Computed values

n-butane (C₄H₁₀) | HSE06+D3 | minimum distance from H to its nearest neighbors: 1.091 Å | first-shell H bond distance (max.): 1.096 Å